Simulation summary

Calculations on the (11-20) surface plane of Mo3MnGa2C2 (space group #156) (7.5-Å-thick slab) with hybrid DFT (HSE06) yield a net moment of 0.44 μB/atom. Calculations on the (10-10) surface plane of CaPtGe (space group #189) (12.1-Å-thick slab) with DFT (r2SCAN) yield a mean distance to the nearest neighbour of 2.706 Å, a distance between the film's outermost nuclei of 11.08 Å and a shortest distance between two atoms of 2.534 Å. Calculations on Bi3InSb2Te9 (space group Cm) with DFT (LDA) yield a calculated smallest direct gap of 0.509 eV. With WC, we obtain for the (101) surface plane of La6Sn3O2 (space group #139) (14.3-Å-thick slab) a density of states within about 0.2 eV of the Fermi level of 0.759 states/eV per atom. With hybrid DFT (HSE06), we obtain for Bi substituting for Se (next to 3 Cu and 1 Ge) in orthorhombic Cu2GeSe3 (space group Imm2) (1 in 15) a substitution energy of 2.12 eV. With DFT-PBEsol, we obtain for neutral V(Cu) (site 4 of 4) in AuCu7Sn8 (space group #164) (cell size N_atoms = 48) a density of states within about 0.4 eV of the Fermi level of 0.343 states/eV per atom. With HSEsol, we obtain for a thin (100)-oriented layer of Fe3Ir8 (≈8-Å-thick layer, film plane {510} in the underlying cubic frame, outermost Ir exchanged for Rh) a calculated band gap of 0.00 eV. With WC, we obtain for ZrFeP (space group #62) a calculated band gap of 0.00 eV. Calculations on Zr(Lu) in LuCuPbSe3 (space group #63) (1 out of 6) with r2SCAN+rVV10 (remark: doubtful: it includes the strain energy of another functional's geometry) yield a substitution energy of 1.66 eV. With DFT (r2SCAN), we obtain for PdNb2S2Se4 (space group C2/m) a calculated band gap of 0.00 eV. Calculations on the (100) surface plane of Cs2VOF5 (space group #107) (6.2-Å-thick slab) with PET-OMAD-S (machine-learned potential) yield a surface energy of 0.11 J/m2. With r2SCAN+rVV10, we obtain for Sb(Cd) (site 2 of 2) in Mg3Cd3Zn2Se8 (space group #81) (1 out of 6) a substitution energy of 3.18 eV. With HSEsol, we obtain for neutral V(Zr) (site 4 of 4) in Hf2Zr4TiN7 (space group #8) (cell size N_atoms = 42) a density of states within about 0.4 eV of the Fermi level of 0.265 states/eV per atom. With DFT (LDA), we obtain for Mg(Ga) (site 1 of 4) in Ga2AlAsSb2 (space group #6) (1 out of 8) (remark: doubtful: it includes the strain energy of another functional's geometry) a substitution energy of 0.57 eV. Calculations on VMo3B4 (space group #6) with DFT (r2SCAN) yield a volume of 10.0 Å³/atom. Calculations on SnSiCo6Ge4 (space group #191) with PET-OMat-S (machine-learned potential) (remark: doubtful: the cell and its end members may not have kept one structure) yield an energy of mixing from SnCo3Ge2 and SiCo3Ge2 in the P6/mmm structure of 25.15 meV/atom. With hybrid DFT (HSE06), we obtain for the (11-20) surface plane of SrHgO2 (space group #166) (11.5-Å-thick slab) an electron affinity of 1.76 eV. With DFT (r2SCAN), we obtain for Cs2KCr3Te6 (space group C2/m) a mean distance from Cs to its 12 nearest neighbours of 3.950 Å and a mean distance from K to its 12 nearest neighbours of 3.928 Å. With vdW-DF2, we obtain for the (100) surface plane of Au3SnSb2 (space group #139) (8.0-Å-thick slab) (remark: doubtful) a density of states within about 0.2 eV of the Fermi level of 0.516 states/eV per atom. With hybrid DFT (HSE06), we obtain for In(Mn) in Sr2MnS2F2 (space group #115) (1 out of 4) (remark: doubtful: the moment doesn't fit the electron count, so bands are partly filled on this k-mesh) a calculated widest gap near the Fermi level of 1.774 eV, a calculated gap between filled and empty levels of 0.000 eV, a net spin moment of the cell of 4.5 μB and a largest spin moment on one atom of 4.422 μB. Calculations on As(S) (site 3 of 3) in La3CuSnS7 (space group #173) (1 out of 28) with DD-RSH-CAM yield a calculated widest gap near the Fermi level of 1.492 eV, a calculated gap between filled and empty levels of 1.298 eV, a net spin moment of the cell of 1 μB and a largest spin moment on one atom of 0.291 μB. Calculations on a (0001) film of Mg3La (about 8 Å thick, with Cd for the outermost La) with DFT-PBEsol (remark: doubtful) yield a density of states within about 0.2 eV of the Fermi level of 0.638 states/eV per atom. With vdW-DF3-opt1, we obtain for As(Te) (site 1 of 4) in TiMoTe4 (space group #164) (1 out of 24) a substitution energy of 0.75 eV. Calculations on neutral Ta(Hf) (site 1 of 3) in Hf5TaRu6 (space group #71) (cell size N_atoms = 24) with DFT (r2SCAN) yield a mean outward shift of the defect site's first shell of neighbours of -0.027 Å and a largest shift of a host atom of 0.028 Å. With hybrid DFT (HSE06), we obtain for CdZn3SeTe3 (space group #8) a calculated band gap of 1.76 eV. Calculations on Zr(V) in BaMgAg2V2O8 (space group #147) (25% Zr-doped) with SOGGA yield a net spin moment of the cell of 1 μB and a largest spin moment on one atom of 0.283 μB. With DFT-PBEsol, we obtain for Ge(Sb) (site 2 of 2) in Y5ScSb6 (space group #12) (1 out of 18) a substitution energy of 0.96 eV. Calculations on In3PAs2 (space group I-4m2) with DFT (r2SCAN) yield a volume of 27.5 Å³/atom. Calculations on Sc3SnS2 (space group #12) with DFT (r2SCAN) yield a density of states within about 0.4 eV of the Fermi level of 0.579 states/eV per atom. With r2SCAN+SOC, we obtain for Ge(Ga) (site 1 of 3) in In3Ga3P5As (space group #6) (1 out of 6) a substitution energy of 1.57 eV. Calculations on the (001) surface plane of zinc oxide (ZnO) (space group #62) (7.8-Å-thick slab) with DFT (LDA) (remark: doubtful: it includes the strain energy of another functional's geometry) yield a surface energy of 0.71 J/m2. Calculations on Ga7N3Sb2As2 (space group #1) with hybrid DFT (HSE06) yield a density of 6.002 g/cm³, a mean distance to the nearest neighbour of 2.170 Å, a lattice constant a of 6.421 Å, a lattice constant b of 6.450 Å, a lattice constant c of 6.456 Å and a mean distance from As to its 4 nearest neighbours of 2.460 Å.